Simulation summary

Task: estimate the HSE06 result for Ca4AsP7 (space group Cm, No. 8) (remark: doubtful: it includes the strain energy of another functional's geometry).
Answer: E_form -0.75 eV atom⁻¹

Task: estimate the PET-OMat-S (machine-learned potential) result for Sc3RuRh2Ga3 (space group P-62m).
Answer: E_form -0.76 eV atom⁻¹

Task: estimate the r2SCAN result for Zn3Cd3Sn5GeAs12 (space group P1, No. 1).
Answer: E_form -0.21 eV atom⁻¹

Q: What does MS2 give for TiBi (space group P2_13, No. 198) (remark: doubtful: it includes the strain energy of another functional's geometry)?
A: The E_form is -0.22 eV atom⁻¹.

Q: What does PBEsol give for SrCa3Zr4N8 (space group C2/m, No. 12)?
A: The E_form is -1.43 eV atom⁻¹.

Task: estimate the LDA result for Y6Bi5Te (space group C2/m, No. 12) (remark: doubtful: it includes the strain energy of another functional's geometry).
Answer: E_form -1.09 eV atom⁻¹

Q: What does MACE-MPA-0 (machine-learned potential) give for NbVMo2B4 (space group Amm2, No. 38)?
A: The E_form is -0.66 eV atom⁻¹.

Task: estimate the r2SCAN result for Ba4PdAu (space group C2/c).
Answer: E_form -0.49 eV atom⁻¹